Calculated properties

LaFeIrO₆ [P312]; r²SCAN+U; largest atomic moment: 3.93 μB; magnetisation: 0.00 T; lead of parallel spins over the best other order: -76 meV per magnetic atom
MoIr₃ [Pm3̄m]; r2SCAN; largest atomic moment: 0.41 μB; magnetisation: 0.08 T; size of the spin polarisation at Fermi level: 27 %; lead of parallel spins over the best other order: 5 meV per magnetic atom